{"formula": "CaPPb2Sb", "sg": "P3m1", "xc": "PET-MAD-S 1.6 (machine-learned potential)", "Voigt–Reuss–Hill shear modulus [GPa]": 9.40, "isotropic Young's modulus in the Voigt–Reuss–Hill (VRH) scheme [GPa]": 25.38, "C11 [GPa]": 62.16, "C12 [GPa]": 21.38, "C13 [GPa]": 15.23, "C33 [GPa]": 35.85}
{"formula": "Ge3Si2Sn", "sg": "C222", "case": "+1% biaxial strain in the (001) plane", "xc": "GFN1-xTB (tight binding)", "mean atomic volume [Å³ per atom]": 24.6}
{"formula": "O6Sc2SiZn", "sg": "I4/m", "xc": "LDA", "mean atomic volume [Å³ per atom]": 9.3}
{"formula": "AlBN2", "sg": "R3m", "case": "+1% uniaxial strain along [0001], other dimensions held", "xc": "HSE06@PBE", "theoretical VBM–CBM gap [eV]": 4.40}
{"formula": "CNb2", "sg": "Fd-3m", "xc": "GGA-PBE", "enthalpy of formation [eV/atom]": -0.46, "observed": "CNb2 (phase not stated): formation enthalpy -45.4 kcal/mol, or -0.656 eV/atom (298 K)"}
{"formula": "ordered AlSe0.5S0.5", "sg": "P-6m2", "xc": "PBE+D3(BJ)", "lowest Γ-point phonon frequency excluding acoustic modes (imaginary reported as negative) [cm^-1]": 24.61, "⟨ε∞⟩": 6.416}
{"formula": "ZrTaTi2Si4", "sg": "Pmmm", "xc": "GGA-PBEsol", "distance from Si to its farthest first-shell neighbor [Å]": 2.950}
{"formula": "Co2GeLaSi", "sg": "I4mm", "case": "-2.25% biaxial strain in the (110) plane, other dimensions held", "xc": "revPBE", "electronic DOS in a window of about ±0.2 eV centered on the Fermi energy [states/eV per atom]": 0.781}